{"compound": "CdRb2S4Zn2", "space_group": "C2/m, #12", "method": "r²SCAN", "length of lattice vector a [Å]": 15.71, "cell length b [Å]": 3.893, "cell parameter along the c axis [Å]": 7.589}
{"compound": "Cd2Hg5Te7", "space_group": "I-4m2", "method": "HSE06", "computed largest gap near E_F [eV]": 0.269, "computed HOMO-LUMO energy gap ΔE_HL [eV]": 0.269}
{"compound": "La2NiGaSi2", "space_group": "Imm2", "method": "PET-OMat-S (machine-learned potential)", "remark": "without LO-TO splitting", "ω_max(Γ) [1/cm]": 322}
{"compound": "Fe2PtNi", "space_group": "I-4m2", "system": "(100) surface, 5.5 Å film", "method": "PBEsol", "mean nearest-neighbour (NN) spacing [Å]": 2.487, "vertical distance between the film's topmost and bottommost nuclei [Å]": 3.591, "shortest nearest-neighbor distance [Å]": 2.439}
{"compound": "B8FeMn7", "space_group": "Cm, #8", "method": "r²SCAN", "remark": "doubtful: it includes the strain energy of another functional's geometry", "formation energy from the elements [eV/atom]": -0.44}
{"compound": "Ga6As4PSb", "space_group": "P1", "method": "HSE06", "formation energy from the elements [eV/atom]": -0.27}
{"compound": "Ca3Ge2S8Sr", "space_group": "C2, #5", "method": "HSE06", "E_mix (ref. Ca2GeS4 and Sr2GeS4, both Fddd) [meV per atom]": 2.622}
{"compound": "B2Mn3 (101)", "space_group": "P4/mbm, #127", "system": "7.7 Å thick film", "method": "PBEsol", "net spin moment [μB per atom]": 0.67}
{"compound": "MoVS4", "space_group": "Cm", "method": "r2SCAN+D3(BJ)", "average interlayer spacing [Å]": 5.934}
{"compound": "Cu7In6", "space_group": "R-3m", "system": "(10-11) surface, 13.3 Å film", "method": "HSE06", "computed band gap [eV]": 0.00}
{"compound": "Na3VBr6", "space_group": "C2", "method": "PET-OMat-S (machine-learned potential)", "frequency of the lowest Γ-point optical mode (negative values denote imaginary frequencies) [1/cm]": 39.63}
{"compound": "CoNi2Zn (110)", "space_group": "P4/mmm, #123", "system": "7.1 Å thick film", "method": "optPBE-vdW", "remark": "doubtful: it includes the strain energy of another functional's geometry", "specific surface energy [J/m2]": 1.95}
{"compound": "AlCuV2", "space_group": "P4/mmm, #123", "system": "neutral Al_Cu, 32-atom supercell", "method": "HSEsol", "density of states within about 0.4 eV of the Fermi energy [states/eV per atom]": 0.539}
{"compound": "InSiS3", "space_group": "P-31m", "method": "HSE06+D3", "K_0 [GPa]": 29}
{"compound": "Ir2K2SeTe3", "space_group": "Cm, #8", "method": "PBEsol", "formation energy from the elements [eV/atom]": -0.48}
{"compound": "Ruddlesden–Popper O7Sr3Ti2", "system": "Mo_Sr (12-fold site), doped with 16.7% molybdenum", "method": "r²SCAN", "remark": "doubtful: the cell isn't fully relaxed", "net μ_spin per cell [μB]": 2, "highest spin moment of any atom [μB]": 1.392}
{"compound": "Ag3Pt5", "space_group": "Cmmm, #65", "method": "PBEsol", "formation energy from the elements [eV/atom]": 0.04}
{"compound": "LaO14Y3Zr4", "space_group": "R-3m, #166", "method": "PBE0", "computed band gap [eV]": 5.43}
{"compound": "manganese selenide", "space_group": "R-3m, #166", "system": "neutral Se_Mn (7-fold site), 24-atom supercell", "method": "PBEsol", "remark": "not the ground state", "electron spin polarization in an energy window around E_F [%]": -16.71, "net μ_spin per cell [μB]": 42.36, "highest spin moment of any atom [μB]": 3.964}
{"compound": "Au8Rh", "space_group": "I4/mmm, #139", "method": "PET-OMat-S (machine-learned potential)", "formation energy from the elements [eV/atom]": 0.04}
{"compound": "Mg3O8Zn5", "space_group": "Fmm2, #42", "system": "In_Mg (site 2 of 2), substituted fraction x = 1/6", "method": "HSE06+D3(BJ)", "computed largest gap near E_F [eV]": 2.452, "computed HOMO-LUMO energy gap ΔE_HL [eV]": 0.000}
{"compound": "Ag2AlTe3 (010)", "space_group": "Cc, #9", "system": "19.9 Å thick film", "method": "HISS", "work function Φ [eV]": 6.00}
{"compound": "A15 AuTi3", "system": "Zr_Au, doped with 12.5% zirconium", "method": "PBEsol", "density of states within about 0.4 eV of the Fermi energy [states/eV per atom]": 1.199}
{"compound": "O11SrTa4", "space_group": "P6_322, #182", "system": "Hf_Ta (site 2 of 2), substituted fraction x = 1/8", "method": "r²SCAN", "ΔE_sub [eV]": 1.03}
{"compound": "NiRb2Sb2 (100)", "space_group": "Cmcm, #63", "system": "14.7 Å thick film", "method": "r²SCAN", "mean nearest-neighbour (NN) spacing [Å]": 2.905, "vertical distance between the film's topmost and bottommost nuclei [Å]": 13.61, "shortest nearest-neighbor distance [Å]": 2.521}
{"compound": "Ag2GeSiTe4", "space_group": "Fmm2, #42", "system": "Sn_Si, doped with 25% tin", "method": "PBEsol", "average nearest-neighbor distance at the 4-coordinate dopant site [Å]": 2.951, "relative change in volume per atom [%]": -1.434}
{"compound": "AcSe4Tl2Y", "space_group": "P2/m, #10", "method": "HSE06", "computed largest gap near E_F [eV]": 2.058, "computed HOMO-LUMO energy gap ΔE_HL [eV]": 2.058}
{"compound": "Ag2SeO4", "space_group": "Fddd", "system": "(001) surface, 15.7 Å film", "method": "r²SCAN", "specific surface energy [J/m2]": 0.37}
{"compound": "HfPd9Sn2", "space_group": "P4/mmm, #123", "system": "Zn_Sn, substituted fraction x = 1/4", "method": "r²SCAN", "length of lattice vector a [Å]": 3.980, "cell parameter along the c axis [Å]": 11.90, "average nearest-neighbor distance at the 12-coordinate dopant site [Å]": 2.794, "relative change in volume per atom [%]": -1.421}
{"compound": "Si8Ti7V", "space_group": "Pmmm, #47", "system": "Mn_Ti (site 5 of 5), substituted fraction x = 1/14", "method": "PBEsol", "ΔE_sub [eV]": 0.90}
{"compound": "Ba3Hf2MnO9", "space_group": "P-3m1, #164", "method": "rMS-RPBEl", "remark": "doubtful", "electron band mass [m₀]": 1.03}
{"compound": "MgO3Zn2 (11-20)", "space_group": "P-3m1, #164", "system": "7.5 Å thick film", "method": "optB88-vdW", "ionization potential [eV]": 4.85}